crystal  case  theory  remark  Hf 4f7/2 CLS relative to the substrate component [eV]
clean m-HfO2(-111)  surface Hf atom (bonded to H and 6 O; 0.8 Å below the adsorbate-free surface's top heavy atom) beside reacted SiH4 (split into SiH3 (on O) and H (on Hf)), adsorbed at an areal density of 0.76/nm²  HSE06 ΔSCF on r2SCAN+rVV10 geometries  its lab check passed, but had no case like this; other products may be lower; less sure for a transition metal in a compound  -0.49